First-principles data

HSE06 gives the (10-11) surface of Ag2Cu2In (R-3m) (5.0 Å film) a work function Φ of 4.14 eV. r2SCAN predicts that a (001) slab of orthorhombic Pd6CuAl2 (Fmmm) (6.1 Å film) has a work function Φ of 4.79 eV. r2SCAN gives a (11-20)-oriented film of YPd2Sb (about 11 Å thick (on the ordered crystal's own axes)) a work function Φ of 4.07 eV. PBEsol predicts that a (110) slab of tetragonal Mg3Y2Sc (P4/mmm) (7.8 Å film) has a work function Φ of 3.68 eV.